Calculated properties

When Pd$_6$AuBi$_3$ (C2/m, no. 12) is calculated with DFT (r2SCAN), the interband ε2 (3 eV) is 12 and the interband ε2 (5 eV) is 6.7.
When Ta$_3$W (Cmcm, no. 63) is calculated with DFT (r2SCAN), the interband ε2 (0.5 eV) is 84, the interband ε2 (0.75 eV) is 30, the interband ε2 (1 eV) is 14, the interband ε2 (1.25 eV) is 9.1, the interband ε2 (1.5 eV) is 9.1 and the interband ε2 (2 eV) is 12.
We ran DFT (r2SCAN) on Ni$_5$Zn (Cmmm, no. 65) and found that its interband ε2 (0.5 eV) is 86, its interband ε2 (0.75 eV) is 60, its interband ε2 (1 eV) is 50, its interband ε2 (1.25 eV) is 38, its interband ε2 (1.5 eV) is 27 and its interband ε2 (2 eV) is 19.
We ran DFT (r2SCAN) on MgAg$_3$Al$_2$ (P6$_3$/mmc, no. 194) and found that its interband ε2 (3 eV) is 9.8 and its interband ε2 (5 eV) is 2.3.
When Ca$_2$MgZnN (P4/mmm, no. 123) is calculated with DFT (r2SCAN), the interband ε2 (0.5 eV) is 50, the interband ε2 (0.75 eV) is 39, the interband ε2 (1 eV) is 21, the interband ε2 (1.25 eV) is 8.4, the interband ε2 (1.5 eV) is 3.9 and the interband ε2 (2 eV) is 2.7.
We ran DFT (r2SCAN) on TiPt3Zn2 (P-3m1) and found that its interband ε2 (0.5 eV) is 101, its interband ε2 (0.75 eV) is 55, its interband ε2 (1 eV) is 33, its interband ε2 (1.25 eV) is 24, its interband ε2 (1.5 eV) is 20 and its interband ε2 (2 eV) is 14.
We ran DFT (r2SCAN) on Sr$_2$RhCu (Amm2, no. 38) and found that its interband ε2 (3 eV) is 9.5 and its interband ε2 (5 eV) is 3.3.
We ran DFT (r2SCAN) on SrLaB$_{12}$ (Fm-3m, no. 225) and found that its interband ε2 (0.5 eV) is 36, its interband ε2 (0.75 eV) is 6.6, its interband ε2 (1 eV) is 2.3, its interband ε2 (1.25 eV) is 1.1, its interband ε2 (1.5 eV) is 0.68 and its interband ε2 (2 eV) is 0.83.